Task: estimate the r2SCAN with HSE06 band edges result for O on N's site in ScAlN2 (Pmc21) (site 2b at 0.5 0.36 0.1, in the growth that favours it most).
Answer: formation energy E_f of the defect with charge 0 for a Fermi level at the top of the valence band 1.07 eV

Q: What does r2SCAN+rVV10 with HSE06 band edges give for S vacancy in cinnabar (HgS) (P3221) (in the growth that favours it most) (remark: further charges may be stable)?
A: The formation energy E_f of the defect with charge +2 for a Fermi level at the top of the valence band is -0.42 eV and the formation energy E_f of the defect with charge 0 for a Fermi level at the top of the valence band is 0.84 eV.

Q: What does r2SCAN with HSE06 band edges give for interstitial In in PrInO3 (Pnma) (in the growth that favours it most) (remark: further charges may be stable)?
A: The formation energy E_f of the defect with charge +2 for a Fermi level at the top of the valence band is 0.12 eV.

Task: estimate the r2SCAN with HSE06 band edges result for barium on the lanthanum site in BaLa₂PtO₅ (P4/mbm) (at the chemical potential limit most favorable to the defect) (remark: further charges may be stable).
Answer: formation energy E_f of the defect with charge 0 for a Fermi level at the top of the valence band 0.60 eV and formation energy E_f of the defect with charge -1 for a Fermi level at the top of the valence band 1.19 eV

Task: estimate the r2SCAN with HSE06 band edges result for gallium on the strontium site in Sr₂GaNbO₆ (I4/m) (at the chemical potential limit most favorable to the defect).
Answer: formation energy E_f of the defect with charge +1 for a Fermi level at the top of the valence band -0.61 eV

Q: What does r2SCAN with HSE06 band edges give for samarium incorporated on the yttrium sublattice in YAl₃N₄ (Cm) (at the chemical potential limit most favorable to the defect)?
A: The formation energy E_f of the defect with charge +2 for a Fermi level at the top of the valence band is 0.48 eV, the formation energy E_f of the defect with charge +1 for a Fermi level at the top of the valence band is 0.01 eV and the formation energy E_f of the defect with charge 0 for a Fermi level at the top of the valence band is 0.37 eV.

Q: What does r2SCAN with HSE06 band edges give for aluminum incorporated on the tin sublattice in TiSn₃O₈ (Immm) (2b site (0, 0.5, 0.5), under growth conditions most favorable to the defect)?
A: The formation energy E_f of the defect with charge 0 for a Fermi level at the top of the valence band is 2.01 eV.

Task: estimate the r2SCAN with HSE06 band edges result for interstitial Nb in LuNbO4 (P2/c) (in the growth that favours it most).
Answer: formation energy E_f of the defect with charge -1 for a Fermi level at the top of the valence band 7.45 eV

Task: estimate the r2SCAN with HSE06 band edges result for Nb on Hf's site in Hf3O3N2 (Cm) (site 2a at 0.73 0 0.88, in the growth that favours it most) (remark: further charges may be stable).
Answer: formation energy E_f of the defect with charge +1 for a Fermi level at the top of the valence band -1.86 eV, formation energy E_f of the defect with charge 0 for a Fermi level at the top of the valence band 1.48 eV, formation energy E_f of the defect with charge -1 for a Fermi level at the top of the valence band 5.02 eV, formation energy E_f of the defect with charge -2 for a Fermi level at the top of the valence band 9.12 eV and formation energy E_f of the defect with charge -3 for a Fermi level at the top of the valence band 13.17 eV

Q: What does r2SCAN with HSE06 band edges give for chlorine incorporated on the oxygen sublattice in Ba₃V₂O₈ (barium orthovanadate) (R-3m) (6c site at fractional coordinates (0, 0, 0.33), growth optimized for forming this defect) (remark: further charges may be stable)?
A: The formation energy E_f of the defect with charge +1 for a Fermi level at the top of the valence band is -1.49 eV.

Task: estimate the r2SCAN with HSE06 band edges result for titanium incorporated on the niobium sublattice in cation-ordered rock-salt trilithium niobate (at the chemical potential limit most favorable to the defect).
Answer: formation energy E_f of the defect with charge +2 for a Fermi level at the top of the valence band -0.66 eV, formation energy E_f of the defect with charge +1 for a Fermi level at the top of the valence band 0.26 eV, formation energy E_f of the defect with charge 0 for a Fermi level at the top of the valence band 1.64 eV and formation energy E_f of the defect with charge -1 for a Fermi level at the top of the valence band 2.75 eV

Task: estimate the r2SCAN with HSE06 band edges result for cobalt incorporated on the magnesium sublattice in dolomite calcium magnesium dicarbonate (at the chemical potential limit most favorable to the defect).
Answer: formation energy E_f of the defect with charge 0 for a Fermi level at the top of the valence band 0.03 eV

Q: What does r2SCAN with HSE06 band edges give for iron incorporated on the magnesium sublattice in Mg₃MoN₄ (Pmn2₁) (4b lattice site, (x, y, z) = (0.25, 0.33, 0.5), host decomposition phases as chemical reservoirs)?
A: The formation energy E_f of the defect with charge +4 for a Fermi level at the top of the valence band is -0.75 eV, the formation energy E_f of the defect with charge +3 for a Fermi level at the top of the valence band is -1.18 eV, the formation energy E_f of the defect with charge +2 for a Fermi level at the top of the valence band is -1.22 eV and the formation energy E_f of the defect with charge +1 for a Fermi level at the top of the valence band is -0.84 eV.

Task: estimate the r2SCAN with HSE06 band edges result for gadolinium incorporated on the zinc sublattice in Zn₄SeS₃ (R3m) (Wyckoff 3a (0, 0, 0.75), at the chemical potential limit that most favors the defect).
Answer: formation energy E_f of the defect with charge +1 for a Fermi level at the top of the valence band -0.01 eV and formation energy E_f of the defect with charge 0 for a Fermi level at the top of the valence band 2.68 eV

Task: estimate the r2SCAN with HSE06 band edges result for V on Mg's site in Ca2Mg(PO4)2·2H2O (P-1) (in the growth that favours it most).
Answer: formation energy E_f of the defect with charge +3 for a Fermi level at the top of the valence band -4.76 eV, formation energy E_f of the defect with charge +2 for a Fermi level at the top of the valence band -4.12 eV, formation energy E_f of the defect with charge +1 for a Fermi level at the top of the valence band -2.34 eV, formation energy E_f of the defect with charge 0 for a Fermi level at the top of the valence band 1.24 eV and formation energy E_f of the defect with charge -1 for a Fermi level at the top of the valence band 8.95 eV

Task: estimate the r2SCAN with HSE06 band edges result for chlorine incorporated on the oxygen sublattice in CuNbO₃ (P2₁/c) (site 4e, (x, y, z) = (0.25, 0.62, 0.01), μ limit with the lowest defect E_form) (remark: further charges may be stable).
Answer: formation energy E_f of the defect with charge +1 for a Fermi level at the top of the valence band 0.74 eV and formation energy E_f of the defect with charge 0 for a Fermi level at the top of the valence band 2.55 eV

Q: What does r2SCAN+rVV10 with HSE06 band edges give for rhenium incorporated on the boron sublattice in h-boron nitride (at the chemical potential limit most favorable to the defect)?
A: The formation energy E_f of the defect with charge -3 for a Fermi level at the top of the valence band is 20.93 eV.

Task: estimate the r2SCAN with HSE06 band edges result for fluorine incorporated on the oxygen sublattice in MgHf₂O₅ (Cmcm) (8f (0, 0.05, 0.11), growth conditions giving the lowest defect formation energy).
Answer: formation energy E_f of the defect with charge 0 for a Fermi level at the top of the valence band 1.46 eV

Q: What does r2SCAN+rVV10 with HSE06 band edges give for Cl on O's site in Sr3SiO (Pnma) (in the growth that favours it most) (remark: further charges may be stable)?
A: The formation energy E_f of the defect with charge +1 for a Fermi level at the top of the valence band is 0.97 eV.

Q: What does r2SCAN with HSE06 band edges give for fluorine on the oxygen site in YOF (yttrium oxide fluoride) (Pnma) (at the chemical potential limit most favorable to the defect) (remark: further charges may be stable)?
A: The formation energy E_f of the defect with charge +1 for a Fermi level at the top of the valence band is -4.49 eV, the formation energy E_f of the defect with charge 0 for a Fermi level at the top of the valence band is 0.95 eV and the formation energy E_f of the defect with charge -1 for a Fermi level at the top of the valence band is 6.58 eV.

Q: What does r2SCAN+rVV10 with HSE06 band edges give for S on O's site in Te3SeO8 (P-1) (site 2i at 0.32 0.36 0.07, in the growth that favours it most) (remark: further charges may be stable)?
A: The formation energy E_f of the defect with charge +3 for a Fermi level at the top of the valence band is -0.19 eV.

Q: What does r2SCAN with HSE06 band edges give for chlorine incorporated on the oxygen sublattice in V₂O₃(SeO₄)₂ (C2/c) (Wyckoff site 8f, x = 0.15, y = 0.12, z = 0.91, chemical potentials fixed by the decomposition phases)?
A: The formation energy E_f of the defect with charge +1 for a Fermi level at the top of the valence band is -0.09 eV.

Q: What does r2SCAN with HSE06 band edges give for sulfur incorporated on the oxygen sublattice in HfNb₃O₆ (R-3) (18f (0.02, 0.2, 0.67), growth conditions giving the lowest defect formation energy) (remark: further charges may be stable)?
A: The formation energy E_f of the defect with charge 0 for a Fermi level at the top of the valence band is 1.25 eV.

Task: estimate the r2SCAN with HSE06 band edges result for nickel incorporated on the gallium sublattice in Ga₄TiO₈ (C2/m) (4i, frac. coords. 0.24 0 0.64, growth conditions minimizing the defect's E_form) (remark: further charges may be stable).
Answer: formation energy E_f of the defect with charge +1 for a Fermi level at the top of the valence band -0.80 eV

Q: What does r2SCAN with HSE06 band edges give for manganese incorporated on the erbium sublattice in xenotime erbium(III) phosphate (at the chemical potential limit most favorable to the defect)?
A: The formation energy E_f of the defect with charge +2 for a Fermi level at the top of the valence band is 1.37 eV, the formation energy E_f of the defect with charge +1 for a Fermi level at the top of the valence band is 0.89 eV and the formation energy E_f of the defect with charge 0 for a Fermi level at the top of the valence band is 1.54 eV.

Q: What does r2SCAN with HSE06 band edges give for interstitial Ga in Sr3GaN3 (P63/m) (in the growth that favours it most) (remark: further charges may be stable)?
A: The formation energy E_f of the defect with charge +3 for a Fermi level at the top of the valence band is 0.63 eV.

Task: estimate the r2SCAN with HSE06 band edges result for Mg on Nb's site in Mg2NbN3 (C2/c) (in the growth that favours it most).
Answer: formation energy E_f of the defect with charge -2 for a Fermi level at the top of the valence band 5.50 eV and formation energy E_f of the defect with charge -3 for a Fermi level at the top of the valence band 6.54 eV

Q: What does r2SCAN with HSE06 band edges give for chlorine incorporated on the oxygen sublattice in WO₃ (tungstia) (Pbcn) (8d site (0.22, 0.49, 0.01), growth conditions most favorable to the defect) (remark: further charges may be stable)?
A: The formation energy E_f of the defect with charge 0 for a Fermi level at the top of the valence band is 1.02 eV.

Q: What does r2SCAN+rVV10 with HSE06 band edges give for manganese incorporated on the indium sublattice in InAlSb₂ (R3m) (at the chemical potential limit most favorable to the defect) (remark: further charges may be stable)?
A: The formation energy E_f of the defect with charge -1 for a Fermi level at the top of the valence band is 1.10 eV.

Q: What does r2SCAN with HSE06 band edges give for a tin monovacancy in scrutinyite-type tin(IV) oxide (at the chemical potential limit most favorable to the defect)?
A: The formation energy E_f of the defect with charge +4 for a Fermi level at the top of the valence band is 3.92 eV and the formation energy E_f of the defect with charge +3 for a Fermi level at the top of the valence band is 4.43 eV.

Q: What does r2SCAN with HSE06 band edges give for aluminum incorporated on the scandium sublattice in monoclinic scandium sesquioxide (4i, frac. coords. 0.47 0 0.18, growth conditions minimizing the defect's E_form)?
A: The formation energy E_f of the defect with charge +1 for a Fermi level at the top of the valence band is 0.19 eV and the formation energy E_f of the defect with charge 0 for a Fermi level at the top of the valence band is 0.88 eV.

Q: What does r2SCAN+rVV10 with HSE06 band edges give for a strontium self-interstitial in SrCa₃Te₄ (Cmmm) (at the chemical potential limit most favorable to the defect) (remark: further charges may be stable)?
A: The formation energy E_f of the defect with charge +2 for a Fermi level at the top of the valence band is -0.69 eV, the formation energy E_f of the defect with charge +1 for a Fermi level at the top of the valence band is 1.46 eV and the formation energy E_f of the defect with charge 0 for a Fermi level at the top of the valence band is 3.73 eV.